Within r²SCAN+rVV10, Fr5PuO6 (C2/m) is found to have a net magnetization of 0.08 μB per atom.

Within r²SCAN shifted to the HSE06 gap, body-centered orthorhombic BeH2 is found to have a direct absorption edge (α = 1 μm⁻¹) of 6.99 eV, a calculated excess of the optical onset over the energy gap of 0.27 eV, a direct absorption edge (α = 10 μm⁻¹) of 7.66 eV, a 589 nm absorption coefficient due to k-conserving transitions of 0.00 per μm and a theoretical maximum power conversion efficiency of a 0.5 μm thick solar cell from direct absorption of 0.0 %.

Within r²SCAN, Ca2YCu9 (R-3m) is found to have a zz component of the Ca electric-field-gradient tensor in its principal axis system of -0.69 ×10²¹ V/m², an asymmetry parameter of the electric field gradient at Ca of 0.00, a size of the Ca NMR quadrupolar coupling CQ of 0.680 MHz, a highest zero-field quadrupole resonance frequency of the Ca nuclei of 0.146 MHz, a zz component of the Y electric-field-gradient tensor in its principal axis system of 7.53 ×10²¹ V/m² and an asymmetry parameter of the electric field gradient at Y of 0.00.

Within r²SCAN, Sc5In2Te2 (Cmce) is found to have a g(EF) of 0.43 per eV per atom.

La2Pa2O7 (Fd-3m) was studied in HSE, where its calculated Eg^dir equals 1.04 eV, its calculated fundamental gap including spin–orbit effects equals 0.81 eV and its calculated direct band gap with SOC equals 0.81 eV.

Within r²SCAN, Sc4CuAuC2 (P-6m2) is found to have an electronic density of states N(EF) with SO coupling of 0.54 per eV per atom.

Hg3AsSe4I (P63mc) was studied in r²SCAN+rVV10, where its normalized first moment of the occupied Se 4p projected density of states about the VBM equals -2.32 eV, its I 5p orbital occupancy per atom equals 5.6 and its normalized first moment of the occupied I 5p projected density of states about the VBM equals -1.42 eV.

Sr12Au6Sn (Im-3) was studied in r²SCAN, where its nearest-neighbour Au–Au distance equals 2.81 Å, its Sr–Au nearest-neighbor distance equals 3.08 Å and its Sr–Sn nearest-neighbor distance equals 3.87 Å.

Zr2Fe (I4/mcm) was studied in r²SCAN, where its g(EF) equals 1.25 per eV per atom.

Within r²SCAN+rVV10, (H3O)4(SO4)2·9H2O (Cm) is found to have a conduction-band effective mass at 11° from [10−1] of 0.54 m_0, a conduction-band effective mass at 14° from [101] of 0.55 m_0 and a me* along b of 0.57 m_0.

Ca2PtGeSi2 (Fmmm) was studied in r²SCAN, where its volume-normalized absorption cross section of a small nanosphere in water (400–700 nm) equals 12 μm²/μm³ and its volume-normalized absorption cross section of a small nanosphere in water (700–1350 nm) equals 8.5 μm²/μm³.

UFe2Ni (P4/mmm) was studied in r²SCAN, where its magnetic moment at the U site equals -1.73 μ_B, its magnetic moment at the Fe site equals 1.94 μ_B and its magnetic moment at the Ni site equals 0.18 μ_B.

Within r²SCAN, Eu5O4(SeO3)2I3 (C2/m) is found to have a zz component of the Se electric-field-gradient tensor in its principal axis system of -35.5 ×10²¹ V/m² and an asymmetry parameter of the electric field gradient at Se of 0.12.

Sr2Cu4AgGe3 (P-4m2) was studied in r²SCAN, where its real permittivity ε′ at 633 nm equals -6.4 and its imaginary part of the relative permittivity at 633 nm equals 13.

Mn2ScTaO6 (P21/c) was studied in r²SCAN+U, where its cell volume per atom equals 11.3 Å³/atom.

Within r²SCAN+rVV10, KAuUSe3 (Cmcm) is found to have a formation energy relative to the convex hull of 0.0 meV/atom, an E_coh of 4.37 eV/atom, a calculated density of 7.35 g cm⁻³ and a formation enthalpy with spin-orbit coupling of -1.219 eV/atom.

La6Pd13Zn4 (Im-3m) was studied in r²SCAN (remark: metallic, and in good metals electrons carry most of the heat), where its electronic thermal conductivity from the Wiedemann–Franz law at 300 K equals 17 W m-1 K-1, its Pugh ratio (K/G) equals 2.92, its longitudinal wave velocity equals 4.14 km/s, its shear-wave speed cs equals 2.01 km/s, its average sound speed v_avg equals 2.26 km/s, its Debye characteristic temperature equals 248 K and its minimum lattice thermal conductivity κ_min equals 0.62 W m-1 K-1.

Gd2PdSi3 (P6/mmm) was studied in r²SCAN, where its (ρλ)_max (worst transport axis) equals 25.2 ×10⁻¹⁶ Ω m² and its degree of spin polarization of the current equals 3 %.

Within r²SCAN, LiTlUS3 (Cmcm) is found to have a zz component of the Li electric-field-gradient tensor in its principal axis system of -0.081 ×10²¹ V/m², an asymmetry parameter of the electric field gradient at Li of 0.56, a size of the Li NMR quadrupolar coupling CQ of 0.078 MHz, a highest zero-field quadrupole resonance frequency of the Li nuclei of 0.041 MHz, a zz component of the Tl electric-field-gradient tensor in its principal axis system of -4.16 ×10²¹ V/m² and an asymmetry parameter of the electric field gradient at Tl of 0.67.

Au2SbSe (R-3m) was studied in r²SCAN, where its g(EF) equals 0.38 per eV per atom.

La4Rh2Ag (Cc) was studied in r²SCAN, where its Ag 4d orbital occupancy per atom equals 9.7 and its silver 4d band centre (filled states only, Fermi level at zero) equals -5.28 eV.

Within r²SCAN, RhAs (P4/nmm) is found to have an E_form of -0.41 eV/atom.

Li2BeSiS4 (I-4) was studied in HSE, where its calculated Eg^dir equals 4.24 eV and its calculated fundamental gap including spin–orbit effects equals 4.24 eV.

Mn3CuAl4 (P4/mmm) was studied in r²SCAN, where its Bader partial charge averaged over Mn sites equals -0.52 e, its Bader partial charge averaged over Cu sites equals -1.36 e and its Bader partial charge averaged over Al sites equals 0.73 e.